DFT results

[r2SCAN+rVV10] Si0.5Ge0.5(100), with OH on each dimer's Si and H on its Ge, on alternate sides of the row, N atom (in C6H18N3Ti; bonded to 2 C and Ti; one of 3 alike) of the adsorbed product of the step O-H* + Ti(NMe2)4 → O-Ti(NMe2)3* + HNMe2, coverage 0.82 per nm² (remark: one random arrangement of the alloy; the product may have lower forms): smallest bond length d(N–C) = 1.44 Å, maximum bond distance r_max(N–C) = 1.45 Å, nitrogen–titanium bond length = 1.89 Å, vertical offset Δz from the highest non-H atom of the pre-adsorption surface = 2.8 Å
[r2SCAN+rVV10] clean (100)-oriented TiN surface, N atom (in C4H10N; bonded to 2 C, and to Ti of the surface) of the adsorbed product of the step SiH2(NEt2)2 → SiH2(NEt2)* + NEt2*, adsorbed at a surface density of 0.86 × 10¹⁴ per cm² (remark: the program warned about the relaxation's electronic state; the product may have lower forms): smallest bond length d(N–C) = 1.44 Å, maximum bond distance r_max(N–C) = 1.45 Å, N(adsorbate)-Ti(surface) bond distance = 1.98 Å, vertical offset Δz from the highest non-H atom of the pre-adsorption surface = 2.1 Å